DFT results

1. trigonal AlB2P2Sb (P3m1): PBEsol (remark: doubtful: the gap is so narrow that the bands may be inverted) electron band mass 0.36 m₀
2. Ba4Li3AgSb4 (Imm2): TASK (remark: doubtful) electron band mass 0.31 m₀
3. triclinic TlVOBr3Cl (P1): r2SCAN+rVV10 (remark: doubtful) electron band mass 1.21 m₀
4. KCuO (Cmcm): N12 electron band mass 1.52 m₀
5. orthorhombic CsLi2P (Pmmn): mTASK electron band mass 0.44 m₀
6. orthorhombic Hg4Br5ClI2 (Fmm2): rVV10 electron band mass 0.17 m₀
7. Cd3ZnSe4 (P-4m2): PBEsol electron band mass 0.06 m₀
8. HBiS2 (C2/m): r2SCAN+D3(BJ) electron band mass 0.26 m₀
9. orthorhombic Al3BSbAs3 (Amm2): LDA (remark: doubtful) electron band mass 0.24 m₀
10. tetragonal MgCd2ZnS4 (P-42m): HSE06 electron band mass 0.20 m₀
11. rhombohedral YZnAsS (R-3m): HLE17 electron band mass 0.17 m₀
12. tetragonal SrHfNiAs2 (I-4m2): HSE06 (remark: doubtful) electron band mass 0.78 m₀
13. tetragonal Na4H3F (I4/mmm): r2SCAN electron band mass 0.55 m₀
14. SrLa2ZnO5 (I4/mcm): r2SCAN+D3(BJ)-ATM electron band mass 0.89 m₀
15. rhombohedral PdGeF6 (R-3m): PBEsol (remark: doubtful) electron band mass 1.28 m₀
16. tetragonal Na2CdSnO4 (I-4): r2SCAN+D3(BJ)-ATM electron band mass 0.35 m₀
17. MgMoO4 (I41/a): vdW-DF3-opt2 electron band mass 1.39 m₀
18. monoclinic K2LaBiTe4 (P2/m): PBEsol (remark: doubtful: two programs disagree under PBEsol) electron band mass 0.27 m₀
19. tetragonal MgLa2SiO6 (I4/m): r2SCAN electron band mass 0.60 m₀
20. tetragonal CuHg2AlSe4 (I-42m): HSE06 electron band mass 0.09 m₀
21. monoclinic La3YSc4S12 (Pm): MS0 electron band mass 1.04 m₀
22. rhombohedral rubidium dichloroiodate (RbICl2) (R-3m): PBEsol electron band mass 0.89 m₀
23. tetragonal CaAgAsO4 (I-4): AM05 electron band mass 0.51 m₀
24. trigonal CsLiCdS2 (P3m1): r2SCAN electron band mass 0.25 m₀
25. tetragonal Zr2Pt2GaBi (I-42d): r2SCAN electron band mass 0.84 m₀
26. rhombohedral Al2B4N5Sb (R3): N12 electron band mass 1.43 m₀
27. rhombohedral Ga3Al4Sb7 (R3m): LDA electron band mass 0.03 m₀
28. orthorhombic bismuth orthoniobate (BiNbO4) (Pbcn): PBEsol+U electron band mass 1.23 m₀
29. cubic K2SBr6 (Fm-3m): PBEsol electron band mass 0.29 m₀
30. Sr4As2HBr (R-3m): HSE06 electron band mass 0.64 m₀
31. rhombohedral InAl3As2Sb2 (R3m): r2SCAN electron band mass 0.11 m₀
32. rhombohedral In3Ga2B2P7 (R3m): MS1 electron band mass 0.21 m₀